First-principles data

low-density a-InGaZnO4 (ρ = 5.53 g/cm³), O atom (bonded to 1 In and 2 Ga; 3.80 Å from the defect) at interstitial H (charge -1; as H on metal; nearest metals Zn at 1.8 Å, In at 1.9 Å, Ga at 2.6 Å, Zn at 2.7 Å and Ga at 3.4 Å)
functional: r2SCAN
remark: such values missed their lab check; a learned potential made the glass; usually not the lowest form at this charge
quadrupole coupling C_Q of ¹⁷O: 4.75 MHz
field-gradient asymmetry η: 0.31